When an isolated sheet of SiTe2 (silicon ditelluride) is calculated with DFT-PBE, the mean density of states in a window of roughly ±0.2 eV centred on E_F is 0.477 states/eV per atom and the mean in-plane stiffness (2D Young's modulus) is 13.14 N/m.